Simulation summary

When Ta2WMo2 (Fmmm) (-0.8% uniaxial strain along [001]) is calculated with PBEsol, the atomic volume is 16.2 Å^3/atom.

When ordered Ta₀.₂₅Nb₀.₇₅S₂ (P2/m) is calculated with PBE+D3(BJ), the atomic volume is 19.0 Å^3/atom.

When Cu2NI (C2) is calculated with PBEsol, the atomic volume is 19.3 Å^3/atom.

When ordered Hf₀.₅Zr₀.₅S₂ (P3̄m1) (+4.5% isotropic strain within the (0001) plane) is calculated with r2SCAN+rVV10, the atomic volume is 24.0 Å^3/atom.